DFT results

Task: estimate the r²SCAN result for SrLu$_{2}$HfO$_{6}$ in P2$_{1}$.
Answer: ρ 8.73 g/cm^3, energy relative to the most stable decomposition products 110 meV per atom and cohesive energy (E$_{coh}$) 7.03 eV per atom

Task: estimate the HSE result for Cs2NaTaS4 in P21/m.
Answer: calculated electronic band gap 3.8 eV